Computed values

crystal & symmetry & case & method & remark & result \\
\hline
wurtzite AlN & P63mc & Na on Al's site, charge -1, spin 1/2, about Cs symmetry, nucleus: Al with 4 N at 1.87 to 1.91 Å, 1.91 Å from the atom with the most spin & DD-PBE0 on HSE06 geometries & the isotropic part lacks core polarization & isotropic ²⁷Al hyperfine coupling a -23.8 MHz; axial ²⁷Al hyperfine coupling b (A∥ = a + 2b) 1.05 MHz \\
H2 on the Si-terminated IrSi(011) surface (axes b < a < c) with a precoverage of 12.7 F per nm² & - & in-plane cell area 1.57 nm² & optB88-vdW//rev-vdW-DF2 & the same calculation in rev-vdW-DF2 missed its lab check on clean surfaces; the surface itself rearranges; the layer rearranges into a lower form than its reference; an adsorbed state may be short-lived; the layer has a lower arrangement that the search missed; the search may have missed a lower arrangement of the layer; may include a further rebuilding of the surface; the layer is metastable & adsorption energy (negative if bound) -0.07 eV; change in adsorption energy from the clean surface (positive if weaker) 0.00 eV \\
hexagonal lanthanum oxide & - & point defect Co_{La}, spin-3/2 defect with charge -1 in a roughly C_3v configuration & DD-PBE0 on HSE06 geometries & - & net spin on all the Co atoms 2.72 electrons; net spin on all the La atoms 0.02 electrons; net spin on all the O atoms 0.26 electrons \\
baddeleyite (zirconia) & - & v_{O}–Ti_{Zr} center, charge 0, spin 1, on the O site with 3 Zr at a mean 2.09 Å, about C1 symmetry, nucleus: O with 4 Zr at 2.13 to 2.36 Å, 4.38 Å from the atom with the most spin & hybrid DFT (HSE06) & - & isotropic ¹⁷O hyperfine coupling a -2.71 MHz; axial ¹⁷O hyperfine coupling b (A∥ = a + 2b) -1.71 MHz; quadrupole coupling eQVzz/h of ¹⁷O -0.75 MHz; field-gradient asymmetry η 0.68; net spin on the atom (in its Voronoi cell) 0.057 electrons; net s spin on the atom (in its PAW sphere) 0.001 electrons \\
amorphous In-Ga-Zn-O (In:Ga:Zn = 1:1:4) & - & O atom (bonded to 1 Ga and 3 Zn; 3.09 Å from the defect) at an O vacancy holding two H (charge +2; as one H on metal and a hydroxyl; the missing O was bonded to 1 In, 1 Ga and 2 Zn; nearest metals Ga at 1.9 Å, Zn at 2.0 Å, In at 2.6 Å, Ga at 3.3 Å and Zn at 3.5 Å) & HSE06 on r2SCAN geometries & such values missed their lab check; a learned potential made the glass; the structure isn't a minimum in HSE06 & quadrupole coupling C_Q of ¹⁷O 3.29 MHz \\
Zr substituting for Hf at the (-111) twin boundary in monoclinic HfO2 & - & charge 0, one solute atom per 1.32 nm² & DD-PBE0 & not checked against measurements & Rice-Wang change in the work of separation per solute atom (negative if embrittling) (solute at its most stable site on either fracture surface) 0.00 eV \\
the first transition state in the aqueous cleavage of the Si-O bond of Si(OSiH3)F2-OSiH3 (a cluster model of SiO2) by HF2⁻ & - & no further explicit waters, etchant at 1 mol/L, associative path; at this point: Si-F forms & ωB97M-V/SMD//B3LYP-D4 & - & Si-O Wiberg bond order (bond to the leaving group) 0.76; intrinsic atomic orbital charge on the central Si 2.04 e; intrinsic atomic orbital charge on the leaving O -1.02 e; Si-F Wiberg bond order (forming bond) 0.13 \\
tetragonal ordered AlSb0.5As0.5 & P-4m2, no. 115 & point defect Sr_{Al}, alloy with an ordered atomic arrangement & r2SCAN+rVV10 & - & distance from the Sr atom to its nearest neighbour, As (charge +1) 2.96 Å; displacement of the Sr atom from the lattice site (charge +1) 0.72 Å; distance from the Sr atom to its nearest neighbour, As (charge 0) 2.87 Å; displacement of the Sr atom from the lattice site (charge 0) 0.99 Å; distance from the Sr atom to its nearest neighbour, As (charge -1) 2.88 Å; displacement of the Sr atom from the lattice site (charge -1) 0.71 Å \\